Task: estimate the DFT (PBEsol) result for the band of the O-H stretch of hydrogen-bonded OH bonded to Si (the lower in wavenumber of 2 such; one mode per cell) at the reacting site after the step O-Hf(C5H5)(NMe2)2* → O-HfH(C5H5)(NMe2)* + MeN=CH2 (earlier: HfCp(NMe2)3 binds at O-H and loses NMe2 as HNMe2) on hydroxylated (101) face of α-cristobalite SiO2 with 4.9 OH nm⁻² present as single silanols (slab model with a cell area of 1.6 nm²) (remark: not checked against measurements; the product may have lower forms; rough, from few k-points).
Answer: in-plane IR intensity per cell (x + y) 850 km/mol

Q: What does r2SCAN+rVV10 give for the etch step (*Ge)2GeBr2 → the surface without it + GeBr2(g) (GeBr2 leaving; once the site has reacted with 1 HBr) on Ge(111), with one Br on each top Ge atom (1.25 nm² cell) (remark: not checked against measurements; includes the relief of any strain from the step before; includes the strain of a crowded layer)?
A: The energy of reaction to the adsorbed products, before desorption is -0.09 eV.

Q: What does optB88-vdW//rev-vdW-DF2 give for the reaction AlBr2Cl* → AlBr2* + Cl* on Al-terminated D023-ZrAl3(110) (remark: this method puts whole depositions too far uphill)?
A: The ΔE_rxn (species adsorbed separately) is -0.04 eV.

Q: What does HSE06 on r2SCAN geometries give for a Zn atom (bonded to 4 O at 1.91 to 2.04 Å) in non-crystalline Ga-Zn oxide of metal composition Ga:Zn = 1:5 (non-defective cell, melt-quench realization 4) (remark: such values missed their lab check; a learned potential made the glass)?
A: The ⁶⁷Zn quadrupolar coupling constant C_Q is 22.7 MHz.

Task: estimate the HSE06 hybrid DFT result for Os on In's site in bixbyite In2O3 (space group Ia-3) (charge +3, spin 1, on the In site with 6 O at a mean 2.19 Å, about C2 symmetry, nucleus: In with 6 O at 2.08 to 2.43 Å, 3.43 Å from the atom with the most spin, mean of 2 alike) (remark: the isotropic part lacks core polarization).
Answer: ¹¹⁵In HFC tensor principal value closest to zero 25.5 MHz, indium-115 hyperfine tensor eigenvalue with the second-largest absolute value 25.9 MHz and A(¹¹⁵In) principal value (largest in magnitude) 30.3 MHz

Task: estimate the rev-vdW-DF2 result for an ordered monolayer of the phosphonic acid C12H11O3P (R-PO(OH)2 → RPO3H* + H*, R = biphenyl-4-yl, H* on a surface anion) on pristine (110) surface of rutile SnO2 (4.66 × 10¹⁴ molecules/cm², 2 per cell) (remark: this kind of calculation missed its lab check; sensitive to the slab's thickness; such tilts were far too large; not every molecule is bonded to the surface; protons moved, so the layer isn't quite the equation's product).
Answer: average tail tilt angle from the surface normal 11.5 degrees

Q: What does HSE06 hybrid DFT give for an In vacancy near the interface of Al2O3 on In-terminated InP(001) (1.2 Å into the InP from interface 1, the upper cation-terminated (001) face of InP against Al2O3, at a site bonded to 2 O + 2 P) (remark: one site in one model)?
A: The total spin moment in charge state -2 is 1 Bohr magnetons, the shortest O–O internuclear distance across the vacancy with defect charge q = -2 is 2.92 Å and the maximum Hirshfeld spin moment on a single atom (P), charge state -2 is 0.71 Bohr magnetons.

Q: What does DD-PBE0 on HSE06 geometries give for Ta on Ga's site in zinc-blende GaP (space group F-43m) (charge 0, spin 1, about Td symmetry, nucleus: Ta with 4 P at 2.42 to 2.43 Å, part of the defect and with the most spin)?
A: The integrated spin magnetization in the atom's Voronoi volume is 1.298 electrons.

Q: What does r2SCAN meta-GGA give for an O atom (bonded to 1 In, 2 Ga and 1 Zn; 3.23 Å from the defect) at interstitial H (charge -1; as a hydroxyl; nearest metals Ga at 2.4 Å, In at 2.7 Å, Ga at 3.0 Å, Ga at 3.3 Å and Ga at 3.4 Å) in amorphous In-Ga-Zn-O (In:Ga:Zn = 1:4:1) (remark: not checked against measurements; a learned potential made the glass; metals trap two of the electrons, and in HSE06 such forms are almost never as stable as charge +1; includes a lasting rearrangement of the glass; without the cell's charged background, about 0.2 eV higher per unit of positive charge; with the core hole its sign may differ)?
A: The initial-state contribution to the O 1s binding energy shift from the average over O atoms in the defect-free film is 0.46 eV and the defect-induced initial-state shift in the O 1s binding energy of the same atom is 0.36 eV.

Task: estimate the BEEF-vdW on rescaled rev-vdW-DF2 geometries result for outward diffusion of O at the Ru(10-10) surface (the most weakly bound atom of an adsorbed layer of 10.1 O atoms/nm² (7 per cell), with the others left on the surface, from its most stable site 2.15 to 4.3 Å deep to that up to 2.15 Å deep) (remark: not checked against measurements; metastable, as a structure with another adatom moved lies lower; the saddle leads to a state with another adatom moved; not the effective barrier, as the route passes a lower minimum that would trap the atom).
Answer: transition-state energy relative to the initial state, excluding zero-point energy 1.30 eV

Q: What does optB88-vdW//rev-vdW-DF2 give for SiHCl3* on acac-precovered NiSi(111) (mixed Ni–Si termination, 1.9 acac ligands/nm²) (1.54 nm² cell, acac: acetylacetonate) (remark: the same calculation in rev-vdW-DF2 missed its lab check on clean surfaces)?
A: The adsorption energy, with more negative values meaning stronger binding is -0.65 eV.

Task: estimate the PBE0-D3(BJ)//ωB97X-D3(BJ) result for the reactant complex of the gas-phase oxidative addition MoCl4 + H2S → MoH(SH)Cl4 (triplet) (remark: not checked against measurements).
Answer: H − H(separated reactants) at 298 K -50.3 kJ mol⁻¹

Task: estimate the harmonic transition-state theory on r2SCAN+rVV10//rev-vdW-DF2 result for H2* → 2 H* on F-precovered Ir(211) (14.6 F/nm²) (periodic surface cell of 1.09 square nanometres) (remark: the same calculation in rev-vdW-DF2 missed its lab check on clean surfaces' barriers; the layer has a lower arrangement that the search missed; the layer rearranges into a higher form than its reference, and a lower one may exist; getting through the layer probably has a higher barrier).
Answer: log10 of the forward rate constant in s⁻¹ at 200 °C 11.5, log10 of the forward rate constant in s⁻¹ at 300 °C 11.2, log10 of the forward rate constant in s⁻¹ at 400 °C 10.9 and log10 of the reactive sticking probability at 300 °C, assuming no blocking by the layer -0.4

Task: estimate the r2SCAN-D4/SMD//B3LYP-D4 result for the aqueous cleavage of the Si-O bond of Si(OH)2F-OH by HF with H3PO4 (3 further explicit waters, etchant at 1 mol/L, its parts already together, associative path) (remark: this method missed its lab check; the change with temperature is unreliable).
Answer: lg(k/s⁻¹) per bond from Eyring theory at 80 °C and c(preassociated etchant) = 1 mol/L 6.3 and lg(k/s⁻¹) per bond from Eyring theory at 160 °C and c(preassociated etchant) = 1 mol/L 5.5

Q: What does r2SCAN ΔSCF on r2SCAN+rVV10 geometries give for a C atom (bonded to H and 2 C; one of 5 alike) of intact adsorbed phenol on bare, unpassivated (110) NiAl (surface concentration Γ = 1.08 nm⁻²) (remark: its lab check passed, but had no case like this)?
A: The E_B(C 1s) (E_F = 0, calibrated to one experimental line) is 284.65 eV.

Q: What does binary-encounter-Bethe (BEB) theory on G0W0 levels//ωB97X-D3(BJ) give for gaseous CH3I (name: iodomethane) (remark: not checked against measurements)?
A: The total electron-impact ionization cross section at 70 eV is 8.75 Å², the total electron-impact ionization cross section at 100 eV is 8.11 Å², the total electron-impact ionization cross section at 200 eV is 6.00 Å², the total electron-impact ionization cross section at 500 eV is 3.34 Å² and the total electron-impact ionization cross section at 1000 eV is 1.98 Å².